Task: estimate the rev-vdW-DF2 result for TaNbP2 (Pmm2) (+3.6% shear strain between [001] and [010]) (remark: doubtful).
Answer: ⟨vF⟩ 3.096 10⁵ m/s

Task: estimate the GGA-PBEsol result for KLaHfNbO6 (F-43m, No. 216) (at 2.5 GPa).
Answer: average volume per atom 13.1 Å³ per atom

Q: What does GGA-PBE give for CuPt-ordered InP0.5As0.5 (+3% equibiaxial strain in (0001), other strain components zero) (remark: doubtful: the gap is so narrow that the bands may be crossed or inverted)?
A: The calculated band gap Eg is 0.03 eV.

Q: What does GGA-PBEsol give for NbMoCN (P3m1, No. 156)?
A: The lattice parameter along the a axis is 2.906 angstrom, the unit-cell parameter c is 5.746 angstrom, the ρ is 8.493 g/cc and the nearest-neighbor distance averaged over all atoms is 2.189 angstrom.

Task: estimate the GGA-PBE result for ordered Mg0.25Zn0.75O (P-43m, No. 215) (+3% uniaxial deformation along [001], cell otherwise fixed).
Answer: nearest-neighbor distance averaged over all atoms 2.013 angstrom, minimum distance from Zn to its nearest neighbors 2.026 angstrom and d_max from Zn to its first coordination shell 2.027 angstrom

Q: What does GGA-PBE give for MnCu3 (Cmmm) (+1.5% uniaxial strain along [010], other dimensions held) (remark: not the ground state)?
A: The net spin moment is 0.92 μB/atom.

Task: estimate the GGA-PBE result for BiAlO3 (R32, No. 155).
Answer: average volume per atom 12.5 Å³ per atom

Q: What does rVV10 give for ScLuAl2S6 (P21/c, No. 14) (remark: doubtful: it includes the strain energy of another functional's geometry)?
A: The formation energy per atom is -1.51 eV atom⁻¹.

Q: What does r²SCAN+rVV10 give for L12 MnNi3 (Pm-3m, No. 221)?
A: The net spin moment is 1.38 μB/atom.
When MnNi3 (Pm-3m) is measured, the saturation moment per atom is 1.02 μB (atomically ordered).

Task: estimate the MACE-MPA-0 (machine-learned potential) result for SnCuO2 (Pm).
Answer: average volume per atom 13.7 Å³ per atom

Task: estimate the WC result for trigonal Se (P3221, No. 154) (remark: doubtful: it relaxed to a cell whose proportions differ from the given one's by over 8%).
Answer: average electron effective mass 0.07 m0

Q: What does GGA-PBE give for MgCd2SnS4 (P3m1, No. 156) (remark: doubtful)?
A: The mh* (harmonic average over directions) is 3.156 m0.

Task: estimate the rSCAN result for AlSb (P63/mmc) (remark: doubtful: it includes the strain energy of another functional's geometry).
Answer: formation energy per atom 0.00 eV atom⁻¹
Experimentally, AlSb (cubic, F-43m) has a formation enthalpy of -0.26 eV/atom (298 K).

Task: estimate the MS2 result for alpha-Ta2C (P-3m1) (+2% biaxial strain in the (0001) plane, other dimensions held).
Answer: calculated band gap Eg 0.00 eV
Measurements on unstrained Ta2C (P-3m1) find a band gap of 0 eV (a metal, no gap).

Q: What does WC give for IrCo2Ni (P4/mmm, No. 123)?
A: The net spin moment is 0.99 μB/atom.

Task: estimate the PET-OMAD-S (machine-learned potential) result for ordered Sc0.8Al0.2N (C2/m, No. 12) ((010) plane strained biaxially by -1.5%).
Answer: strain energy Es 7.330 meV/atom and average in-plane stress (tensile positive) -7.530 GPa